Computed values

The reaction BH3(g) → BH2* + H* (dissociative adsorption) at two neighbouring top atoms (bare C and bare C) on otherwise H-passivated C(111) diamond surface (0.88 nm² cell) was studied in r2SCAN+rVV10 (remark: a structure isn't fully relaxed; its electronic state is in doubt), where its ZPE contribution to the overall reaction energy, from the separated reactants to the product equals 0.24 eV.